compound	symmetry	system	method	remark	result	observed
KAgPdBr4	Pmmm	-	PET-MAD-S 1.6 (machine-learned potential)	-	mean atomic volume 29.7 Å^3/atom	-
ScTaO4	Pnc2	-	PBEsol	-	a-axis lattice constant 5.125 Å; b 4.772 Å; lattice parameter c 5.665 Å; calculated density 6.950 g/cm^3; nearest-neighbor distance averaged over all atoms 1.949 Å	-
Co2B	I4/mcm	+1.5% equibiaxial strain in (001)	PBE	doubtful	net magnetization 0.68 μB per atom	unstrained Co2B (Al2Cu type, I4/mcm): saturation moment per atom = 0.507 μB (bulk magnetic measurements)
ordered Cs0.5Na0.5TaO3	P4/mmm	-	PBEsol	-	mean atomic volume 13.0 Å^3/atom	-
PtMoS4	P-6m2	-	r2SCAN	doubtful: it includes the strain energy of another functional's geometry	formation enthalpy -0.34 eV atom⁻¹	-
ordered GaP0.75As0.25	Cm	-	PBEsol	-	mean atomic volume 20.7 Å^3/atom	-
SnPd4Te5Se5	P3m1	-	r²SCAN+rVV10	-	formation enthalpy -0.27 eV atom⁻¹	-
Al2NP	P-4m2	+0.8% equibiaxial strain in (110)	PET-OMAD-S (machine-learned potential)	-	mean atomic volume 14.9 Å^3/atom	-